{"compound": "near-interfacial H_i defect in an a-Al2O3/a-SiO2 stack", "system": "3.5 Å inside a-SiO2 from interface 2, coordinated by 1 O (q = +1) or 2 Al (q = -1)", "method": "HISS", "remark": "one site in one model; a metastable level in HSE06; not converged with the cell's size; its depth differs with its charge; the same calculation in HSE06 missed its lab check", "Fermi level above the amorphous Al2O3 VBM at which charge states +1 and 0 have equal formation energy [eV]": 5.75}